r²SCAN run on amorphous InGaZnO_x (In/Ga/Zn molar ratio 1/4/1), Ga atom (bonded to 5 O; 2.45 Å from the defect) at interstitial H (charge -1; as H on metal; nearest metals Ga at 1.6 Å, Ga at 2.5 Å, In at 2.7 Å, Ga at 2.9 Å and Ga at 3.4 Å) (remark: not checked against measurements; a learned potential made the glass; usually not the lowest form at this charge; without the cell's charged background, about 0.2 eV higher per unit of positive charge; with the core hole its sign may differ) finished: initial-state contribution to the Ga 1s binding energy shift from the average over Ga atoms in the defect-free film = -0.05 eV, Ga 1s BE shift (initial state only, same atom, defective minus pristine) = -0.24 eV
RPBE//r2SCAN+rVV10 run on otherwise clean silicon (001)-(2×1) surface, reaction BCl* → B* + Cl* (decomposition of an adsorbed fragment; the group's Cl moves to a surface Si atom that is two bonds from its site) bridging the two atoms of one dimer (Si and Si), surface supercell of 2.36 nm² (remark: not checked against measurements) finished: ΔrE = 0.61 eV
r2SCAN ΔSCF on r2SCAN+rVV10 geometries run on (-111)-oriented monoclinic HfO2 after surface hydroxylation (2.3 × 10¹⁴ terminal and 2.3 × 10¹⁴ bridging OH groups/cm²), C atom (in C4H12NSi; bonded to 3 H and N; one of 2 alike) of the adsorbed product of the step O-H* + SiMe2(NMe2)2 → O-SiMe2(NMe2)* + HNMe2, θ = 0.76 nm⁻² (remark: its lab check passed, but had no case like this; the product may have lower forms) finished: C 1s binding energy (referenced to the vacuum level of the adsorbate-free surface, calibrated to one measured line) = 290.49 eV
scalar-relativistic CCSD(T) run on isolated neutral Cl–Ti diatomic system, pair energy minus the sum of the isolated-atom energies, lowest state found (remark: not checked against measurements) finished: pair potential V(r) at r = 0.2 Å = 7290.1 eV, pair potential V(r) at r = 0.25 Å = 4692.8 eV, pair potential V(r) at r = 0.3 Å = 3111.8 eV, pair potential V(r) at r = 0.35 Å = 2122.5 eV, pair potential V(r) at r = 0.4 Å = 1503.3 eV, pair potential V(r) at r = 0.45 Å = 1100.1 eV
r2SCAN+rVV10 run on bare Ru(0001) slab, tricarbonyl(trimethylenemethane)ruthenium adsorbed on a full inhibitor layer of butanethiol (bound by BuSH → C4H9S* + ½ H2; 5.7 per nm²), supercell area of 1.57 nm² (remark: not checked against measurements) finished: adsorption energy for molecular (undissociated) adsorption, negative if favourable = -0.40 eV
B3LYP-D4/C-PCM run on third transition state in the aqueous cleavage of the Ge-Ge bond of GeH(GeH3)2-GeH3 (a cluster model of germanium) by water, 3 further explicit waters, in pure water, direct path with no adduct; at this point: H transfer finished: d(Ge–Ge) for the bond to the leaving group = 4.310 angstrom, magnitude of the unstable-mode frequency = 726 1/cm
rev-vdW-DF2 run on SiH2(NEt2)2 adsorbed on bare Cu(111), non-dissociative adsorption, θ = 0.67 nm⁻² finished: shortest adsorbate–surface Si–Cu distance = 2.38 angstrom
scalar-relativistic r2SCAN run on an isolated pair of neutral K and Ti atoms, lowest electronic state found, relative to the separate atoms (remark: not checked against measurements; r2SCAN's free Ti atom has a configuration that isn't the lowest in CCSD(T)) finished: pair potential V(r) at r = 1.4 Å = 18.21 eV, pair potential V(r) at r = 1.5 Å = 12.36 eV, pair potential V(r) at r = 1.6 Å = 8.339 eV, pair potential V(r) at r = 1.8 Å = 3.786 eV, pair potential V(r) at r = 2 Å = 1.745 eV, pair potential V(r) at r = 2.2 Å = 0.771 eV
LDA run on anatase TiO2 with 1 Be for Ti and 2 F for O in 16 formula units, lowest arrangement found, stress-free (remark: the same calculation in r2SCAN+rVV10 missed its lab check; the rutile cell is partly reconstructed; the rutile cell can't hold a distortion that may lower it; these methods wrongly put other TiO2 phases below rutile) finished: energy relative to rutile = -5.8 meV per formula unit
a collision-limit estimate on ωB97M-V//PBE0-D3(BJ) run on gas-phase reaction IrCp(CO)(thf) → IrCp(thf) + CO, thf: tetrahydrofuran (remark: not checked against measurements) finished: upper bound on log10(k∞/s⁻¹) at 200 °C = -9.5, upper bound on log10(k∞/s⁻¹) at 300 °C = -4.6, upper bound on log10(k∞/s⁻¹) at 400 °C = -1.1
ωB97M-V//r2SCAN+rVV10 run on acetic acid adsorbed on fluorinated anatase TiO2(101), with 5.2 terminal F and 5.2 bridging F per nm², coverage 0.86 per nm², intact (remark: not checked against measurements) finished: adsorption energy E_ads (negative = exothermic) = -0.63 eV
optB88-vdW//rev-vdW-DF2 run on the reaction Ta(C2H5)Cl4* → TaCl4* + C2H5* on Al-terminated Al3Ta(110) (remark: the same calculation in rev-vdW-DF2 missed its lab check) finished: activation energy from the adsorbed reactant = 0.39 eV
HSE run on hexagonal La2O3 (space group #164), lanthanum vacancy, total magnetization (μB): 1 for q = -2, 0 for q = -3 (remark: one charge is never the lowest (negative U); such barriers missed their lab check, and real ones can be far lower) finished: classical electron capture barrier at charge -2 from the configuration coordinate diagram = 0.90 eV
transition-state theory on r2SCAN+rVV10 run on TiN(100) (clean surface), MoO2Cl2 adsorbed on a full inhibitor layer of 1-hexyne (bound by BuCCH → C6H9* + ½ H2; 5.6 per nm²), less one molecule per cell,, supercell area of 1.78 nm² (remark: not checked against measurements; it binds more strongly between the inhibitors; with estimated vibrations) finished: activation energy of non-dissociative desorption at 400 °C (Arrhenius) = 0.54 eV, log10 of the frequency factor for molecular desorption in s⁻¹ at 400 °C = 16.4, common logarithm of k_des in s⁻¹ for the molecularly adsorbed species leaving intact at 250 °C = 11.2, common logarithm of k_des in s⁻¹ for the molecularly adsorbed species leaving intact at 400 °C = 12.4, common logarithm of k_des in s⁻¹ for the molecularly adsorbed species leaving intact at 550 °C = 13.1
RPBE//rev-vdW-DF2 run on Ti4O7 (space group #2) (remark: not checked against measurements; open d shells are described poorly without a U) finished: harmonic formation free energy at 200 °C relative to solid Ti and gaseous O2 at 1 bar = -2.484 eV per atom, harmonic formation free energy at 300 °C relative to solid Ti and gaseous O2 at 1 bar = -2.425 eV per atom, harmonic formation free energy at 400 °C relative to solid Ti and gaseous O2 at 1 bar = -2.367 eV per atom
RPBE + transition-state theory with r2SCAN vibrations run on Hf2Si (space group #140), Hf–vacancy pair on the Si sublattice (remark: the same calculation in r2SCAN missed its lab check on diffusion in compounds; a lower path may exist) finished: log10 D_defect (cm²/s) at 300 °C, in-plane (⊥ c) = -47.2